DFT results

Compound; Symmetry; Case; Theory; Surface formation energy [J/m2]; observed
anatase-type ZrO2; I41/amd; (101) surface; r2SCAN; 0.97; ZrO2 (amorphous): mean surface energy = 0.5 J/m² (surface in air, drop solution calorimetry)
Fe2Pt3Al (11-2) surface; C2/m; -; r2SCAN; 1.71; -